First-principles data

[RPBE on r2SCAN geometries] AlRh in Pm-3m, Cd_Al defect, chemical potentials bounded by the elemental phases or spontaneous vacancy formation, competing compounds not considered (remark: not checked against measurements): solution energy of Cd under Rh-rich conditions, relative to bulk Cd = 0.14 eV, solution energy of Cd under Al-rich conditions, relative to bulk Cd = 1.73 eV
[ωB97X-D3(BJ)] the transition state of the gas-phase protolysis Rh(CH2CHCH2)(CO)2 + PH3 → Rh(PH2)(CO)2 + CH3CHCH2, singlet path, step 2 of 2: Rh-C bond length (bond that breaks during the reaction) = 2.13 Å, Mayer bond order of the Rh–C bond broken in the reaction = 1.58, H-P bond length (bond that breaks during the reaction) = 2.71 Å, Mayer bond order of the H–P bond broken in the reaction = 0.03, separation of the rhodium and phosphorus atoms between which the reaction forms a bond = 2.40 Å, Mayer bond order for the rhodium–phosphorus bond established in the course of the reaction = 0.91
[r2SCAN+rVV10 with HSE06 band edges] alpha-MoO3, Cu_i defect (remark: a lower state may be missing; less sure for a partly filled d or f shell; may be too deep; the host's gap is unsure; only probably shallow): (+/0) thermodynamic transition level above the valence band edge = 3.15 eV, (+/0) thermodynamic transition level below the conduction band edge = 0.10 eV
[optB86b-vdW on r2SCAN geometries] MoN in Pnma, Cd_Mo defect, chemical potentials bounded by the elemental phases or spontaneous vacancy formation, competing compounds not considered (remark: not checked against measurements; the perfect host can distort, which makes this less sure): solution energy of Cd under Mo-rich conditions, relative to bulk Cd = 3.33 eV, solution energy of Cd under N-rich conditions, relative to bulk Cd = 2.26 eV
[PBE0-D3(BJ)/SMD//B3LYP-D4] the aqueous oxidation of the Si-Si bond of SiF3-SiH3 (a cluster model of silicon) by ClO⁻, 3 further explicit waters, etchant at 1 mol/L, an alternative to the lowest path found, multistep oxidation (remark: this method missed its lab check; rough, as a constrained structure stands in for a saddle; only the oxidant's O transfer was searched, and its Cl transfer may be much faster): ΔG‡ at 25 °C (maximum rise in G from the reactants or any prior minimum) = 59.5 kJ/mol
[HSE06 on r2SCAN geometries] indium gallium oxide (amorphous, 1 In per 2 Ga), O atom (bonded to 1 In and 2 Ga; 3.97 Å from the defect) at interstitial H (charge -1; as H on metal; nearest metals Ga at 1.6 Å, In at 2.5 Å, Ga at 2.7 Å, Ga at 2.8 Å and In at 3.5 Å) (remark: such values missed their lab check; a learned potential made the glass; usually not the lowest form at this charge; includes a lasting rearrangement of the glass): oxygen-17 quadrupolar coupling C_Q = 3.12 MHz
[ωB97M-V//r2SCAN+rVV10] EtSH adsorbed on GaAs(100)-(2×2), ending in As dimers with one H each, intact molecule, surface coverage 0.78 nm^-2 (remark: not checked against measurements): binding energy to the surface (negative if bound) = -0.52 eV
[PBEsol ΔSCF on r2SCAN+rVV10 geometries] clean RuAl(110) surface, C atom (bonded to H and 2 C, and to Ru of the surface; one of 4 alike) of intact adsorbed (benzene)(1,3-cyclohexadiene)ruthenium, adsorbate coverage of 1.00 per nm² (remark: not checked against measurements; partly dissociated, with a bond stretched by over 18%; at best metastable, as a reacted form is lower): core-level C 1s binding-energy shift (relative to C bonded to H, 2 C and Ru in gaseous Ru(C6H6)(chd), a weighted mean over 8 such atoms, after adding the adsorbate-free surface's work function) = -1.13 eV
[harmonic transition-state theory on RPBE//rev-vdW-DF2] the reaction CH3OH* → CH3* + OH* on Rh(211) precovered with 1.7 hfac per nm², 1.78 nm² cell, hfac: hexafluoroacetylacetonate (remark: the layer has a lower arrangement that the search missed; the search may have missed a lower arrangement of the layer): base-10 logarithm of the forward reaction rate constant in s⁻¹ at 200 °C = -2.3, base-10 logarithm of the forward reaction rate constant in s⁻¹ at 300 °C = 0.5, base-10 logarithm of the forward reaction rate constant in s⁻¹ at 400 °C = 2.4, log10 of the reverse rate constant in s⁻¹ at 300 °C, per site at unit coverages = -5.6
[HSE06] monoclinic HfO2 in P21/c, S_O–Sr_Hf complex, charge -1, spin 1/2, on the O site with 3 Hf at a mean 2.08 Å, about C1 symmetry, nucleus: O with 4 Hf at 2.14 to 2.29 Å, 2.91 Å from the atom with the most spin (remark: this charge is never the stable one): isotropic ¹⁷O hyperfine constant A_iso = -6.28 MHz, A_dip(¹⁷O) (A∥ = A_iso + 2A_dip) = -2.14 MHz, e²qQ/h for ¹⁷O = -1.02 MHz, EFG asymmetry parameter η = 0.39, net unpaired spin inside the atomic Voronoi polyhedron = 0.013 electrons, PAW-sphere s spin population of the atom = 0.001 electrons
[RPBE] single W adatom on the Cu(111) surface alloy with 25 at.% Ti in the outermost layer (remark: not checked against measurements; the adatom is metastable, as it's lower once it enters or rearranges the surface; the added element's arrangement is assumed): hopping barrier along the easiest diffusion direction = 0.205 eV
[r2SCAN+rVV10 + harmonic transition-state theory on rescaled r2SCAN geometries and vibrations] WN in Pm-3m, Cl_i diffusion, in its equilibrium configuration Cl kicks out a host N atom and occupies its site (remark: not checked against measurements; the lowest interstitial has a host atom off its site, which may take a high barrier to reach; in the undisturbed crystal it would dissolve less, bind to vacancies much more strongly and perhaps move faster; one saddle of the network is mostly a move of host atoms, with an assumed prefactor; a lower path may have been missed): log10 of the diffusion coefficient in m²/s at 100 °C = -83.3, log10 of the diffusion coefficient in m²/s at 400 °C = -49.7, log10 of the diffusion coefficient in m²/s at 800 °C = -34.2, Arrhenius activation energy Ea of diffusion at 400 °C = 5.58 eV, log₁₀[D₀/(m² s⁻¹)] at 400 °C = -8.0
[PBEsol ΔSCF on r2SCAN+rVV10 geometries] clean (110) surface of tungsten, surface W atom (bonded to 10 W, and to Si of the adsorbate; level with the adsorbate-free surface's top heavy atom; W-W 2.70 to 3.19 Å, W-adsorbate Si 2.75 Å) beside reacted SiI4 (split into Si (on W) and 4 × I (on W)), adsorbate coverage of 0.88 per nm² (remark: its lab check passed, but had no case like this; other products may be lower): W 4f7/2 core-level binding energy (CLBE, Fermi-level reference, aligned to one measured peak) = 31.26 eV, W 4f7/2 binding energy shift relative to the substrate peak = -0.13 eV
[r2SCAN ΔSCF on HSE06 geometries] amorphous Al2O3 on the (-201) surface of β-Ga2O3, O atom (bonded to 2 Al at 1.76 to 1.78 Å and 1 Ga at 2.22 Å; 4.6 Å from the defect's centre; 1.0 Å into the amorphous Al2O3 from the interface) at an O vacancy (charge 0; 0.8 Å into the β-Ga2O3 from the interface) in a stack (remark: atoms' shifts narrowly missed their lab check; one small model of the interface; the glass has partly ordered; includes this model's interface dipole): O 1s core-level binding-energy shift vs. the mean line in undefected β-Ga2O3 = -0.15 eV
[HSE06] near-interface O vacancy in a-SiO2/β-Ga2O3(-201), 6.1 Å into β-Ga2O3 from interface 1, site bonded to 4 Ga (remark: one site in one model): net spin polarization N↑ − N↓ in charge state +1 = 1 μ_B, shortest Ga-Ga distance across the vacancy in charge state +1 = 3.22 Å, Hirshfeld spin moment of the Ga atom carrying the most spin, charge state +1 = 0.19 μ_B
[optB88-vdW//rev-vdW-DF2] SiH2I2 on TaSi2(10-12) with Si termination and an F precoverage of 15.7 per nm², cell cross-section 1.53 nm^2 (remark: the same calculation in rev-vdW-DF2 missed its lab check on clean surfaces; the surface itself rearranges; it may split as it lands; the layer has a lower arrangement that the search missed; the search may have missed a lower arrangement of the layer; may include a further rebuilding of the surface): ΔE_ads (negative for stable adsorption) = -0.71 eV
[HSE06 on r2SCAN geometries] non-crystalline In–Ga–Zn oxide with [In]:[Ga]:[Zn] = 5:1:6, Zn atom (bonded to 4 O; 2.38 Å from the defect) at interstitial H (charge -1; as a hydroxyl; nearest metals Zn at 2.4 Å, Zn at 2.4 Å, In at 2.6 Å, In at 2.7 Å and Ga at 3.1 Å) (remark: such values missed their lab check; a learned potential made the glass; it may ionize in a larger cell; metals trap two of the electrons, and in HSE06 such forms are almost never as stable as charge +1): QCC C_Q for Zn-67 = 19.5 MHz
[optB86b-vdW on r2SCAN geometries] Ti2CN in I41/amd, interstitial Ni, an ordered alloy (remark: not checked against measurements): heat of solution of Ni from bulk nickel = 5.23 eV
[RPBE//rev-vdW-DF2] HCOOH* dissociation into HCO* and OH* on Mo(321) with 9.0 preadsorbed CO per nm², cell cross-section 1.11 nm^2 (remark: the layer has a lower arrangement that the search missed; the barrier may be too high, as the path starts above the reactants' lowest state; the layer rearranges into a higher form than its reference, and a lower one may exist; the search may have missed a lower arrangement of the layer; any barrier to entering the layer is left out): transition-state energy referenced to the vapour-phase reactant = 0.25 eV
[rev-vdW-DF2] α-cristobalite SiO2(101) with 4.9 single silanols per nm², band of the symmetric Si-C stretch of CH3 bonded to Si (mixed with the symmetric Si-O stretch of O bonded to two Si; one mode per cell) at the reacting site before the step O-SiMe3* + WF6 → O-WF5* + SiMe3F (earlier: SiMe3(NMe2) binds at O-H and loses NMe2 as HNMe2), 1.6 nm² cell: d_avg of the bonds involved in the stretching mode = 1.871 Å
[r2SCAN+rVV10] Si0.5Ge0.5(100)-(2×1), with one Cl on each dimer atom, etch step (*Ge)2(*SiCl)GeCl + Cl(g) → (*Ge)(*SiCl)GeCl2 + *Ge• (Cl• breaking the Ge-Ge back bond), at a site with one Ge that starts bonded to Cl at 2.16, Ge at 2.44, Ge at 2.45 and Si at 2.47 Å, whose 2.44 Å bond breaks, 1.22 nm² cell (remark: one random arrangement of the alloy): interatomic distance between the newly bonded Ge and Cl atoms in the product = 2.19 Å
[r2SCAN+rVV10//rev-vdW-DF2] the reaction CH3OH* → CH2OH* + H* on Ir(211) precovered with 1.6 (MeCp) per nm², 1.82 nm² cell (remark: not checked against measurements): ΔEr (each adsorbed species calculated separately) = -0.83 eV
[HSE06] ZnMgSe2 in P-4m2, Sb_Zn defect, ordered structure, atoms exchanged with the bulk elements (remark: not checked against measurements): formation energy with the Fermi level at midgap = 2.76 eV, defect charge state q (EF at midgap) = 1 e, formation energy in the +3 charge state with the Fermi level at the valence band maximum = 0.76 eV, formation energy in the +2 charge state with the Fermi level at the valence band maximum = 0.79 eV, formation energy in the +1 charge state with the Fermi level at the valence band maximum = 1.29 eV, formation energy in the 0 charge state with the Fermi level at the valence band maximum = 3.33 eV
[PBEsol] NbN in Fm-3m, shear plane (111), shear direction [1-10], remaining stresses zero (remark: in r2SCAN the structure is unstable, or nearly so, even before it's strained): shear component of the Cauchy stress at an imposed shear strain of 1.4% = 2.02 GPa, shear component of the Cauchy stress at an imposed shear strain of 3.5% = 5.41 GPa, shear component of the Cauchy stress at an imposed shear strain of 7% = 10.8 GPa, shear component of the Cauchy stress at an imposed shear strain of 8.8% = 13.0 GPa, shear component of the Cauchy stress at an imposed shear strain of 10.5% = 14.3 GPa, shear component of the Cauchy stress at an imposed shear strain of 11.4% = 14.2 GPa
[optB88-vdW//rev-vdW-DF2] H2* on cod-precovered Ru(0001) (1.9 cod/nm²), 1.59 nm² cell, cod: 1,5-cyclooctadiene (remark: the same calculation in rev-vdW-DF2 missed its lab check on clean surfaces; an adsorbed state may be short-lived; only a state on top of the layer, and a chemisorbed one may have been missed): ΔE_ads (negative for stable adsorption) = 0.09 eV
[rev-vdW-DF2//r2SCAN+rVV10] mixed H/F-terminated Ge(100)-(2×1), made from the one-H-per-dimer-atom surface by replacing 6.3 H per nm² with F, 1.28 nm^2 surface supercell (remark: r2SCAN+rVV10 missed its lab check on level shifts): change in the vacuum level from the unmodified surface, with potentials aligned deep in the slab = 2.31 eV
[HSE06] GaP, Si_P defect, charge 0, spin 1/2, about Cs symmetry, nucleus: P with 4 Ga at 2.34 to 2.37 Å, 3.91 Å from the atom with the most spin (remark: probably depends on the cell's size; sensitive to the k-mesh; the isotropic part lacks core polarization): isotropic ³¹P hyperfine coupling constant = 5.52 MHz, ³¹P anisotropic hyperfine coupling constant b (A∥ = a + 2b) = 12.4 MHz
[ωB97M-V//ωB97X-D3(BJ)] gas-phase protolysis Pt(MeCp)(CH3)F2 + HF → Pt(MeCp)F3 + CH4: κ_Eck at 100 °C for the highest-lying TS = 1.9, κ_Eck at 200 °C for the highest-lying TS = 1.5, κ_Eck at 300 °C for the highest-lying TS = 1.3, κ_Eck at 400 °C for the highest-lying TS = 1.2
[r2SCAN] H diffusion along the coincidence interface of Rh(111) with TiN(001), 16:11 coincidence cell, rotation angle 4.3°, TiN strained by 2.4% and -0.8% (remark: this method missed its lab check; an idealized interface): energy of the segregated solute minus that at its most stable site in bulk Rh = -0.24 eV
[LC-ωPBE] a Ga dangling bond (backed by three N) near the interface of HfO2 on GaN(0001), 0.7 Å into the GaN from interface 1, the Ga face, (0001), of GaN against HfO2, total charge 0, reaction: Ga• + H2O → Ga-OH + H (remark: one path at one site in one model; the released atom ends up bonded, not free; a doubtful saddle; no saddle lies above both ends; more than one step, with one saddle converged; not checked against measurements): saddle-point energy relative to the neutral dangling bond and H2O at infinite separation = 0.36 eV
[PBE0-D4//rev-vdW-DF2] sublimation Li2(hmds)2(C4H10O)2(s) → Li2(hmds)2(C4H10O)2(g) (C4H10O has SMILES CCOCC), molecular crystal, space group P-4n2, Z = 2 in the primitive cell (remark: the same calculation in rev-vdW-DF2 missed its lab check on differences between like compounds): heat of sublimation at 298 K = 122.8 kJ/mol
[optB88-vdW//rev-vdW-DF2] NH2* + O* → NH* + OH* step on Al-terminated ZrAl3(110) with the D0₂₃ structure (remark: the same calculation in rev-vdW-DF2 missed its lab check): ΔE‡ from the separately adsorbed reactants = 1.38 eV